W3MoSe8 (Pmm2, #25) / HSE06@PBE / calculated energy gap: 1.4 eV